{"formula": "BaZnSnS4", "sg": "Fdd2", "xc": "r2SCAN+rVV10", "shear modulus G [GPa]": 19, "modulus of elasticity [GPa]": 49}
{"formula": "monoclinic VO(AsO4)", "sg": "P21/c", "xc": "r2SCAN", "compression modulus [GPa]": 46}
{"formula": "orthorhombic scandium gallium telluride (Sc7Ga2Te2)", "sg": "Imm2", "xc": "r2SCAN+rVV10", "compression modulus [GPa]": 74}
{"formula": "tetragonal tantalum germanide (Ta3Ge2)", "sg": "P4/mbm", "case": "(221) surface plane", "xc": "r2SCAN", "surface formation energy [J/m^2]": 1.7}
{"formula": "tetragonal terbium nickel arsenide (TbNi4As2)", "sg": "P42/mnm", "xc": "r2SCAN", "formation energy [eV atom⁻¹]": -0.7}
{"formula": "D03 LaMg3(110) surface", "xc": "r2SCAN", "remark": "on (110), next to La and Mg", "EFS(H2 dissociation, adjacent fragments, r²SCAN) [eV]": -0.93}
{"formula": "orthorhombic lutetium palladium telluride (Lu7Pd2Te2)", "sg": "Imm2", "xc": "r2SCAN", "crystallographic density Dx [g/cm3]": 10.05, "ΔE vs. competing phases [meV/atom]": -12, "cohesive energy Ec [eV atom⁻¹]": 4.79, "electronic DOS g(EF) [per eV per atom]": 0.77}
{"formula": "tetragonal silver magnesium indium telluride (AgMg2InTe4)", "sg": "I-42m", "xc": "r2SCAN", "remark": "no self-trapped carrier was found", "hole self-trapping energy [eV]": 0.00}
{"formula": "ScNi4P3", "sg": "Amm2", "xc": "r2SCAN", "crystallographic density Dx [g/cm3]": 6.15, "ΔE vs. competing phases [meV/atom]": 85, "cohesive energy Ec [eV atom⁻¹]": 4.86, "electronic DOS g(EF) [per eV per atom]": 0.47}
{"formula": "tetragonal MgGa2GeN4", "sg": "I-42m", "xc": "HSE06", "net magnetization [μ_B/atom]": 0.0}
{"formula": "melilite-type Ba2ZnGe2OS6", "xc": "HSE06", "computed electronic band gap [eV]": 3.4}
{"formula": "monoclinic lithium nickel titanium oxide (Li2NiTiO4)", "sg": "P2/m", "xc": "r2SCAN+U", "maximum on-site magnetic moment [μB]": 1.67, "μ_0M_s [T]": 0.00, "energetic preference for ferromagnetism over the lowest-lying alternative ordering [meV per magnetic atom]": -4}
{"formula": "rhombohedral chromium iron silicide (CrFe11Si4)", "sg": "R-3m", "xc": "r2SCAN", "maximum on-site magnetic moment [μB]": 2.70, "μ_0M_s [T]": 0.00, "absolute value of the spin polarization at EF [%]": 0.00}
{"formula": "AgPb11Sn4Te16", "sg": "I4/mmm", "xc": "PBEsol", "crystallographic density Dx [g/cm3]": 7.91, "ΔE vs. competing phases [meV/atom]": 24, "electronic DOS g(EF) [per eV per atom]": 0.34}
{"formula": "triclinic Cu2ZnGeTe3S", "sg": "P1", "xc": "r2SCAN", "net magnetization [μ_B/atom]": 0.0}
{"formula": "GeSi2As3", "sg": "C2/m", "xc": "r2SCAN+D4", "exfoliation energy [meV Å⁻²]": 15.1, "E_exf (no vdW term) [meV Å⁻²]": 3.65}
{"formula": "Zr2ZnAs", "sg": "P21/m", "case": "(11-2) surface", "xc": "r2SCAN", "E_vac − EF [eV]": 4.0}
{"formula": "triclinic CaCO3", "sg": "P-1", "xc": "an estimate of Ce³⁺'s light (r2SCAN+U ΔSCF and a learned potential's force constants)", "estimated Stokes shift of the Ce³⁺ emission [eV]": 0.33, "predicted full width at half maximum of each of the two Ce³⁺ emission sub-bands at 300 K [meV]": 234}
{"formula": "tetragonal scandium zirconium antimonide (ScZr2Sb)", "sg": "I-4", "case": "(001) surface plane", "xc": "r2SCAN+rVV10", "E_vac − EF [eV]": 3.6}
{"formula": "CuAu-ordered Ga2AsP", "xc": "DD-r2SCANH with spin-orbit coupling", "minimum direct energy gap less the fundamental gap with the dielectric-dependent hybrid DD-r²SCANH [eV]": 0.07}
{"formula": "orthorhombic zinc gallium oxide (Zn2Ga2O5)", "sg": "Pbca", "xc": "r2SCAN", "crystallographic density Dx [g/cm3]": 6.04, "ΔE vs. competing phases [meV/atom]": 175, "cohesive energy Ec [eV atom⁻¹]": 4.29}
{"formula": "orthorhombic CuIn32As7P24(001) surface", "sg": "Cmm2", "xc": "r2SCAN+rVV10", "surface formation energy [J/m^2]": 1.0}
{"formula": "Cd5TeSe4", "sg": "P3m1", "xc": "r2SCAN with spin-orbit coupling", "Rashba contribution to the spin texture at the conduction band edge (r2SCAN) [%]": 0.00, "valley splitting at the valence band maximum (r2SCAN) [meV]": 0.000}
{"formula": "monoclinic barium bismuth oxide (Ba7Bi4O)", "sg": "C2/m", "case": "H interstitial", "xc": "the study of a defect (r2SCAN+rVV10, against HSE06's band edges)", "formation energy of the defect with the Fermi level at mid-gap, under growth conditions that favour it [eV]": 0.27}